DFT results

B3LYP gives Cu2SiS3 (space group No. 36) (under uniaxial strain of +1% in the [100] direction) a volume per atom of 18.9 Å³/atom. HSE06 predicts that NiY2GeO6 (space group No. 148) (remark: without LO-TO splitting) has a highest Γ-point phonon frequency of 737 cm-1. PBEsol predicts that AgMg4Zn (space group No. 65) has a N(E) within ~0.4 eV of EF of 0.337 states/eV per atom and a maximum zone-centre vibrational frequency of the computational cell of 250.6 cm-1. HSE06 predicts that Ta3N (space group P-6m2) has a N(E) within ~0.2 eV of EF of 0.640 states/eV per atom and a Fermi-surface average of vF of 4.370 10⁵ m/s. HSE06 predicts that AgHg2InS4 (space group No. 121) (+3% strain along [001], no Poisson relaxation) has a calculated minimum direct energy gap of 0.893 eV, an E_strained − E_unstrained of 4.885 meV per atom and a uniaxial stress (+ tensile, − compressive) of 2.037 GPa. PBEsol predicts that half-Heusler TiPtGe has a formation enthalpy of -0.90 eV/atom. PBEsol predicts that ZrIn2Ga (space group I4/mmm) (at 1.5 GPa) has a lowest ω_opt(Γ) (< 0 if imaginary) of 91.17 cm-1. PBEsol gives ScAuO2 (space group No. 194) ((0001) biaxial strain, ε∥ = +1%, ε⊥ = 0) a mean nearest-neighbour distance of 2.061 angstrom, a minimum first-shell distance around Au of 2.042 angstrom and a largest Au–ligand distance in the first coordination shell of 2.042 angstrom. MACE-MPA-0 (machine-learned potential) gives TaPdSi (space group No. 189) a Hill shear modulus of 88.00 GPa, a Hill Young's modulus EH of 231.6 GPa, a C11 of 285.1 GPa, a C12 of 138.7 GPa, a C13 of 187.7 GPa and a C33 of 304.8 GPa. LDA gives Na3TeF (space group Pm-3m) (-2.4% biaxial strain in the (001) plane, other dimensions held) (remark: without LO-TO splitting) a highest Γ-point phonon frequency of 312 cm-1. HSE06 gives CaGa2Se4 (calcium selenogallate) (space group No. 97) a calculated minimum direct energy gap of 2.872 eV. r²SCAN predicts that Na4H2O2BrCl (space group Pm) (-1% uniaxial strain along [010]) has an E_strained − E_unstrained of 0.314 meV per atom and a uniaxial stress (+ tensile, − compressive) of -0.633 GPa.